Computed values

rVV10 predicts that an ultrathin sheet of SnGeS2Se2 [P2_1/m] (thickness of 4 layers) (remark: doubtful: the gap is so narrow that the bands may be inverted) has a hole mass (harmonic mean over directions) of 0.479 m_e.